DFT results

Within rSCAN, cubic lanthanum hexaboride (LaB6) (Pm-3m) (P = 8 GPa) is found to have a density of states within about 0.2 eV of the Fermi level of 0.117 states/eV per atom.